DFT results

an O vacancy with added 2 H near the interface of amorphous Al2O3 on amorphous InGaZn4O7 (0.2 Å into the amorphous Al2O3 from interface 1) was studied in HISS (remark: one site in one model; a metastable level in HSE06; the same calculation in HSE06 missed its lab check), where its E_t − E_v (+1/0), a-InGaZn₄O₇ equals 0.86 eV.
Within HSE06, a Zn vacancy with added H near the interface of amorphous HfO₂ on amorphous InGaZn₄O₇ (2.2 angstroms inside the InGaZn₄O₇ (amorphous) from interface 1) (remark: one site in one model; a metastable level; the passivant doesn't stay bonded at the defect; the defect moves or rebonds away from this site; includes a wider rearrangement of the stack; this method missed its lab check) is found to have an E_t − E_v (+2/+1), a-InGaZn₄O₇ of 1.43 eV.